Compound & Symmetry & Case & Method & Remark & Result \\
\hline
amorphous SiO2 with 4.1 OH per nm² & - & reaction O-H* + Mo(cht)(CO)3 → O-Mo(CO)3(cht·H)* (Mo(cht)(CO)3 = tricarbonyl(cycloheptatriene)molybdenum) at a full inhibitor layer of acetic acid (bound by AcOH + OH* → C2H3O2* + H2O; 3.4 per nm²), 1.45 nm² cell & optB88-vdW//r2SCAN+rVV10 & not checked against measurements; one patch of a glass that a learned potential made; the slab has a lower form & transition-state energy (relative to the separated reactants) 0.92 eV; activation barrier (from the adsorbed state) 1.87 eV; shift of the transition-state energy by the inhibitor (inhibited less uninhibited surface, each at its best site) 1.18 eV; reaction energy (from the separated reactants to the adsorbed products) 0.56 eV \\
amorphous HfO2 with 6.7×10¹⁴ OH/cm² & - & reaction [C2H3O2]* + Ru(tmm)(CO)3 → [C2H3O2]Ru(tmm)(CO)2* + CO (Ru(tmm)(CO)3 = tricarbonyl(trimethylenemethane)ruthenium) at a full inhibitor layer of acetic acid (bound by AcOH + OH* → C2H3O2* + H2O; 6.7 per nm²), surface cell area 1.19 nm², p = 10 Pa & transition-state theory on r2SCAN+rVV10 & not checked against measurements; an unconfirmed saddle; one patch of a glass that a learned potential made; with estimated vibrations & log10 of the net rate per site in s⁻¹, ignoring competing reactions (150 °C) -16.5; log10 of the net rate per site in s⁻¹, ignoring competing reactions (250 °C) -13.5; log10 of the net rate per site in s⁻¹, ignoring competing reactions (350 °C) -11.4 \\
amorphous In-Ga-O with In:Ga = 1:1 & - & In atom (bonded to 6 O; 3.68 Å from the defect) at interstitial H (charge -1; as H on metal; nearest metals Ga at 1.7 Å, Ga at 2.2 Å, In at 2.3 Å, In at 2.9 Å and Ga at 3.1 Å) & DFT (r2SCAN) & not checked against measurements; a learned potential made the glass; usually not the lowest form at this charge; includes a lasting rearrangement of the glass; without the cell's charged background, about 0.2 eV higher per unit of positive charge; with the core hole its sign may differ & initial-state In 1s binding-energy shift (relative to its element's mean in the defect-free film) -0.01 eV; initial-state In 1s binding-energy shift (relative to the same atom without the defect) -0.12 eV \\
low-density a-InGaZnO4 (ρ = 5.53 g/cm³) & - & O atom (bonded to 1 Ga and 2 Zn; to 1 Ga and 3 Zn without the defect; 3.02 Å from the defect) at an O vacancy holding one H (charge +1; as H on metal; the missing O was bonded to 1 Ga and 3 Zn; nearest metals Ga at 1.9 Å, Zn at 2.1 Å, Zn at 2.7 Å, Zn at 3.3 Å and Zn at 3.4 Å) & DFT (r2SCAN) & such values missed their lab check; a learned potential made the glass & quadrupole coupling C_Q of ¹⁷O 3.66 MHz; field-gradient asymmetry η 0.12 \\
Pca2_1 ZrO2 (111) slab in vacuum (5 cation layers) & - & polar axis [001], positive face: F⁻ added, negative face: O → F, 1 each per 46 Å² & r2SCAN+rVV10 & not checked against measurements & surface energy (mean of both faces, relative to the crystal and free HF and H2O at 0 K) 1.00 J/m²; energy relative to the bulk monoclinic (P21/c) phase and free HF and H2O at 0 K 319.5 meV per cation; energy of the crystal that it was cut from relative to the bulk monoclinic (P21/c) phase 34.8 meV per cation; energy change from the bare film (per pair of charges put on the faces, taking up HF and giving off H2O, negative if favorable) -3.382 eV; vacuum level at the polarization's positive face minus that at its negative face 0.35 eV; change in ionisation energy from the bare film (from the bulk band edge, mean of both faces) -0.08 eV \\
intermediate of the gas-phase oxygen transfer CoCp(CO) + N2O → CoOCp(CO) + N2 & - & 2S + 1 = 3, old and new bonds coexisting & ωB97X-D3(BJ) & - & N-O distance (bond that the reaction breaks) 1.38 Å; N-O Mayer bond order (bond that the reaction breaks) 0.95; Co-O distance (bond that the reaction forms) 1.85 Å; Co-O Mayer bond order (bond that the reaction forms) 0.72 \\
the reaction Mo(NH2)(Cp)* → MoCp(NH)* + H* on Mo/N-terminated β-Mo2N(001) & - & - & optB88-vdW//rev-vdW-DF2 & this method puts whole depositions too far uphill & reaction energy (each species adsorbed separately) -0.36 eV \\
BaGe & Cmcm & r2SCAN structure, axes c < a < b & LAK & - & mean Fermi velocity 4.99 ×10⁵ m/s \\
gaseous CoH(CO)2⁻ & - & doublet, anion of: dicarbonylhydridocobalt & ωB97X-D3(BJ) & - & zero-point energy 0.545 eV; lowest harmonic wavenumber 47 cm-1; highest harmonic wavenumber 2017 cm-1 \\
non-crystalline Si3N4 with 4.3 surface NH2 and 4.3 surface NH per square nanometer & - & reaction N-H* + Mo(MeCp)(CO)2(NO) → N-Mo(CO)2(NO)* + MeCpH (Mo(MeCp)(CO)2(NO) = dicarbonyl(methylcyclopentadienyl)(nitrosyl)molybdenum) at a full inhibitor layer of acetylacetone (enol) (bound by Hacac + NH2* → C5H7O2* + NH3; 3.4 per nm²), less one molecule per cell,, surface cell area 1.16 nm², p = 10 Pa & transition-state theory on ωB97M-V//r2SCAN+rVV10 & not checked against measurements; an unconfirmed saddle; its edge-sharing tetrahedra may be unusually reactive; one patch of a glass that a learned potential made; the separated products may be too high; the slab has a lower form; with estimated vibrations & log10 of the net rate per site in s⁻¹, ignoring competing reactions (150 °C) -24.7; log10 of the net rate per site in s⁻¹, ignoring competing reactions (250 °C) -20.4; log10 of the net rate per site in s⁻¹, ignoring competing reactions (350 °C) -17.5 \\
gas-phase reaction AlMe2(NiPr2) → AlMe2(NHiPr) + propene & - & - & CCSD(T)//PBE0-D3(BJ) & not checked against measurements & reaction enthalpy at 298 K 56.7 kJ/mol \\
MoS2-WS2-MoS2 sandwich structure with AbA-CaC-AcA stacking order from bottom to top & - & sites labeled bottom to top, uppercase for anions and lowercase for cations, strained to the same lattice parameter & rev-vdW-DF2 & not checked against measurements & lattice constant 3.166 Å; interlayer binding energy (per interface) 22.61 meV/Å²; electrostatic potential step (vacuum above minus below) 62.7 mV; out-of-plane 2D polarization (positive upward) 0.555 pC/m \\
surface step SiI2OC(CH3)(CHC(CH3)(O))* → acac* + SiI2* on the Ni/Si-terminated NiSi(111) surface & - & acac: acetylacetonate & harmonic transition-state theory on r2SCAN+rVV10//rev-vdW-DF2 & the same calculation in rev-vdW-DF2 missed its lab check on barriers; the surface itself rearranges; a bond is so stretched that an adsorbate may be little more than its pieces & log10 of the backward rate constant in s⁻¹ (300 °C, per site at unit coverages) 0.5 \\
reaction Ru(C2H5)(Cp)* → Ru(Cp)* + C2H5* on Ru(0001) & - & - & harmonic transition-state theory on RPBE//rev-vdW-DF2 & no saddle, as the path falls straight to the products & log10 of the forward rate constant in s⁻¹ (200 °C) 10.3; log10 of the forward rate constant in s⁻¹ (300 °C) 10.7; log10 of the forward rate constant in s⁻¹ (400 °C) 11.0; log10 of the backward rate constant in s⁻¹ (300 °C, per site at unit coverages) 3.8 \\
LaF3(0001) surface & - & ligand transfer F* + SiCl4 → Cl* + SiFCl3, which hands Cl to a top La atom (originally bonded to 9 F; already with 2 Cl in place of as many F), 1.33 nm² surface cell & r2SCAN+rVV10 & other bonds change too & zero-point correction to the activation barrier (from the adsorbed state) 0.01 eV; zero-point correction to the transition-state energy (relative to the separated reactants) 0.03 eV; zero-point correction to the reaction energy (from the separated reactants to the separated products) 0.02 eV \\
gas-phase reaction BH2OCH(CH2N(CH3)2)(CH3) → CH3N(CH3)CH2CHCH2 + BH2OH & - & - & ωB97M-V//PBE0-D3(BJ) & this method missed its lab check on main-group barriers & activation enthalpy at 298 K (one step) 254.7 kJ/mol \\
SiO2 on the polar planes of SiC (4H polytype) & - & interstitial C (charge -1; spin moment 1 μB; 1.8 Å into the amorphous SiO2 from the interface at the C face (000-1) of 4H-SiC; nearest its centre are C at 0.0 Å, O at 1.4 Å and Si at 1.8 Å) in a stack & PBEsol on HSE06 geometries & atoms' shifts narrowly missed their lab check; one small model of the interface & initial-state O 1s binding-energy shift caused by the defect (one atom 2.9 Å from the defect's centre, the lower in value of 2 sorts there) -0.62 eV; initial-state O 1s binding-energy shift caused by the defect (one atom 2.9 Å from the defect's centre, the higher in value of 2 sorts there) -0.46 eV; initial-state C 1s binding-energy shift caused by the defect (one atom 2.9 Å from the defect's centre) -0.58 eV; initial-state C 1s binding-energy shift caused by the defect (one atom 3.1 Å from the defect's centre) -0.96 eV; initial-state C 1s binding-energy shift caused by the defect (one atom 3.2 Å from the defect's centre) -0.41 eV; initial-state O 1s binding-energy shift caused by the defect (one atom 3.3 Å from the defect's centre) -0.52 eV \\
zirconium nitride (ZrN) & Fm-3m & vacancy-assisted Ni migration, substitutional on the Zr site, paired with a Zr vacancy, chemical potentials limited by the elemental phases or spontaneous vacancy formation, competing compounds neglected & DFT (r2SCAN) & this method missed its lab check; diffusion in real samples may be far faster & activation energy of diffusion with equilibrium vacancies (Zr-rich) 4.84 eV; activation energy of diffusion with equilibrium vacancies (N-rich) 2.62 eV \\
PtAl & P213 & interstitial Pt & LAK + defect scattering theory & not checked against measurements; only the initial slope, as a whole at.% may add far less; may not be converged with the cell's size; spin-orbit coupling would change it & residual resistivity in the dilute limit 73.0 μΩ cm per at.% \\
orthorhombic Sb2Se3 & Pnma & C on Sb's site, on the 4c site with 5 Se neighbours at a mean 2.84 Å & hybrid DFT (HSE06) & not checked against measurements & transition level above valence band (+1/0) 0.99 eV; transition level below conduction band (+1/0) 0.47 eV; transition level above valence band (0/-1) 1.29 eV; transition level below conduction band (0/-1) 0.18 eV \\
amorphous MoO3 with 4.1 × 10¹⁴ OH/cm² (model of Mo native oxide) & - & bis(acetylacetonato)dioxomolybdenum adsorbed, 1.46 nm² supercell & HSE06-D3(BJ)//r2SCAN+rVV10 & not checked against measurements; one patch of a glass that a learned potential made & molecular adsorption energy (negative if bound) -1.68 eV \\
K3Au5In & Imma & r2SCAN cell and atomic positions, with b > c > a & HSE06 + Boltzmann transport with a constant mean free path & the same calculation in r2SCAN missed its lab check & ordinary weak-field Hall coefficient at 295 K (negative if electron-like) (field along a) -19.2 ×10⁻¹⁰ m³/C; ordinary weak-field Hall coefficient at 295 K (negative if electron-like) (field along b) -16.0 ×10⁻¹⁰ m³/C; ordinary weak-field Hall coefficient at 295 K (negative if electron-like) (field along c) -4.45 ×10⁻¹⁰ m³/C; ordinary weak-field Hall coefficient at 295 K (negative if electron-like) (averaged over directions) -13.2 ×10⁻¹⁰ m³/C \\
amorphous indium gallium zinc oxide with an atomic ratio of In:Ga:Zn = 5:1:3 & - & O atom (bonded to 2 In and 2 Zn; 3.45 Å from the defect) at interstitial H (charge +1; as a hydroxyl; nearest metals In at 2.3 Å, In at 2.5 Å, In at 2.6 Å, Ga at 2.6 Å and In at 3.2 Å) & DFT (r2SCAN) & such values missed their lab check; a learned potential made the glass & quadrupole coupling C_Q of ¹⁷O -2.01 MHz; field-gradient asymmetry η 0.79 \\
freestanding (10-10)-oriented α-Al2O3 (corundum structure, R-3c) film 12 cation layers thick & - & indexed with a = 4.8 Å, b = 4.8 Å, c = 13.0 Å, clean slab biaxially strained by -2% & r2SCAN+rVV10 & not checked against measurements & mean cation Bader charge in cation layer 1 (counted from the surface, mean of both faces) 2.49 e; mean cation Bader charge in cation layer 2 (counted from the surface, mean of both faces) 2.51 e; mean cation Bader charge in cation layer 3 (counted from the surface, mean of both faces) 2.51 e; mean cation Bader charge in cation layer 4 (counted from the surface, mean of both faces) 2.52 e; mean cation Bader charge in cation layer 5 (counted from the surface, mean of both faces) 2.52 e; mean cation Bader charge in cation layer 6 (counted from the surface, mean of both faces) 2.52 e \\
oxygen-modified ML MoS2 (8.6 S/nm² replaced, each by 2 O) & - & reaction S(surface) + 2 H2O(g) → 2 O(surface) + H2S(g) + H2(g), 1.40 nm² surface cell & r2SCAN+rVV10 & not checked against measurements; a rebuilt layer, which a real surface needn't reach & mean reaction energy (from zero up to this coverage) 2.42 eV; mean reaction energy (from 5.7 per nm² up to this coverage) 2.29 eV \\
Mg dopant on the Hf site at the 180° (010) domain wall in orthorhombic Pca2_1 Hf0.5Zr0.5O2 & - & wall: locally Pbca with tetragonal pattern reversed and polar layers in register, cation order: alternating planes along c, charge: -2, defect position: (0, 0, 0) in nonpolar parent cell, wall area per defect: 53 Å² & PBEsol on r2SCAN+rVV10 geometries & not checked against measurements; uncorrected for its images' field, which can attract the wall & binding energy to the wall (positive if they attract) 0.038 eV; size of its energy difference between the two domains 0.001 eV \\
Pca2_1 Hf0.5Zr0.5O2 (101) slab in vacuum (8 cation layers) & - & polar axis along c, alternating Hf and Zr planes, 1 OH⁻ adsorbed on the positive surface and 1 H⁺ on the negative surface per 37 Å² cell & r2SCAN+rVV10 & not checked against measurements; sensitive to the arrangement of H; the k-mesh can miss a band edge & ionisation energy (polarization's positive face) 6.26 eV; ionisation energy (polarization's negative face) 6.11 eV; electron affinity (polarization's positive face) 1.88 eV; electron affinity (polarization's negative face) 1.73 eV; calculated band gap (counting any surface states) 4.38 eV \\
an adlayer of OH on W(110) & - & 1.14 nm² cell & rev-vdW-DF2 & - & work function (7.0 per nm²) 4.01 eV; mean Bader charge per adsorbate (7.0 per nm²) -0.62 e; work function (8.8 per nm²) 3.83 eV; mean Bader charge per adsorbate (8.8 per nm²) -0.61 e; work function (10.5 per nm²) 3.68 eV; mean Bader charge per adsorbate (10.5 per nm²) -0.61 e \\
4H-silicon carbide & - & interstitial O neighboring C-site B (O_i–B_C), 4H polytype, charge +2, spin 1/2, on the quasi-cubic site of C, about Cs symmetry, nucleus: Si with 4 C at 1.88 to 1.90 Å, 2.91 Å from the atom with the most spin & r2SCAN on HSE06 geometries & the isotropic part lacks core polarization & isotropic ²⁹Si hyperfine coupling a 5.59 MHz; axial ²⁹Si hyperfine coupling b (A∥ = a + 2b) -2.25 MHz \\
amorphous indium gallium zinc oxide with an atomic ratio of In:Ga:Zn = 2:1:2 & - & In atom (bonded to 5 O and 1 H; to 5 O without the defect; 2.44 Å from the defect) at interstitial H (charge -1; as H on metal; nearest metals Zn at 1.7 Å, In at 1.8 Å, In at 2.4 Å, In at 3.1 Å and Zn at 3.6 Å) & DFT (r2SCAN) & such values missed their lab check, which had only other elements; a learned potential made the glass; usually not the lowest form at this charge & quadrupole coupling C_Q of ¹¹⁵In -144 MHz; field-gradient asymmetry η 0.84 \\
gas-phase reaction Si3H8 + H2O → SiH2(SiH3)(OH) + SiH4 & - & - & transition-state theory on ωB97M(2)//PBE0-D3(BJ) & not checked against measurements; the barrier from the reactants' complex may be much higher & log10 of the rate per molecule in s⁻¹ under 100 Pa of the co-reactant (200 °C) -16.0; log10 of the rate per molecule in s⁻¹ under 100 Pa of the co-reactant (300 °C) -12.7; log10 of the rate per molecule in s⁻¹ under 100 Pa of the co-reactant (400 °C) -10.3 \\
Cu self-diffusion along the coincidence interface of Cu(111) with two sheets of graphene & - & commensurate 12:13 surface cells, θ = 16.1°, ε(graphene) = -1.5%, -1.5% & RPBE+D4 & the same calculation in r2SCAN missed its lab check; an idealized interface & formation energy of the Cu vacancy 1.16 eV \\